First-principles data

SrMg5 (P6/mmm); PET-OMat-S (machine-learned potential); lowest zone-center optical phonon frequency (negative if imaginary): 41.87 cm^-1
ordered InP0.5Sb0.5 (No. 156); PET-MAD-S 1.6 (machine-learned potential); lowest zone-center optical phonon frequency (negative if imaginary): 25.23 cm^-1
LaCo4Al3 (No. 166); GGA-PBEsol; lowest zone-center optical phonon frequency (negative if imaginary): 90.33 cm^-1
CaB2HfO6 (No. 167); HISS+SOC; lowest zone-center optical phonon frequency (negative if imaginary): 52.25 cm^-1
ordered CdS0.2Se0.6Te0.2 (No. 160), uniaxial [11-20] strain of +2.4%, laterally clamped; GGA-PBEsol; lowest zone-center optical phonon frequency (negative if imaginary): 22.71 cm^-1
Ge2N2O (No. 36), biaxially strained by +1.6% in the (001) plane; GGA-PBEsol; lowest zone-center optical phonon frequency (negative if imaginary): 137.8 cm^-1; average ε∞: 4.166; static refractive index n(0) averaged over directions: 2.041; vs lab value: Ge2N2O (phase not stated): refractive index 1.8 (film, GeO2 layer nitrided by long ammonia anneal)
PtNi3 (No. 166), shear strain of +4.5% between the [1-100] and [0001] directions; GGA-PBEsol; lowest zone-center optical phonon frequency (negative if imaginary): 67.10 cm^-1
ZrTa2C (No. 65), biaxially strained by -1% in the (001) plane; r²SCAN; lowest zone-center optical phonon frequency (negative if imaginary): 109.9 cm^-1
Ag2GeS3 (No. 9); GGA-PBEsol; lowest zone-center optical phonon frequency (negative if imaginary): 23.70 cm^-1
GeO (Imm2); rVV10; lowest zone-center optical phonon frequency (negative if imaginary): 119.3 cm^-1
Ba2Te2SeS (P1), -2.4% biaxial strain in the (001) plane; GGA-PBEsol; lowest zone-center optical phonon frequency (negative if imaginary): 33.18 cm^-1
SnSbTe3 (P21/m), on the lattice of GeSbTe3; rVV10; lowest zone-center optical phonon frequency (negative if imaginary): 30.70 cm^-1